According to hybrid DFT (HSE06), substitutional In on the C site in silicon carbodiimide nitride (Aea2) has a nearest-neighbour In–N distance, charge state +2 of 2.04 Å, a magnitude of the In displacement from its lattice site for defect charge +2 of 1.98 Å, a nearest-neighbour In–N distance, charge state +1 of 1.94 Å, a magnitude of the In displacement from its lattice site for defect charge +1 of 1.55 Å, a nearest-neighbour In–N distance, charge state 0 of 1.86 Å and a magnitude of the In displacement from its lattice site for defect charge 0 of 0.37 Å.